Simulation summary

1. tetragonal HgRbCsTe in No. 93: PET-OMAD-S (machine-learned potential) largest normal-mode wavenumber at the simulation cell's Brillouin-zone center 95.21 cm⁻¹, energy per atom referenced to the F-43m atomic arrangement -3.200 meV/atom